According to rev-vdW-DF2, Ni(EtCp) adsorbed on Ni(111) has a shortest bond from adsorbate Ni to surface Ni of 2.32 Å, a longest C-C bond length within the adsorbate of 1.52 Å and a longest Ni-C bond length within the adsorbate of 2.12 Å.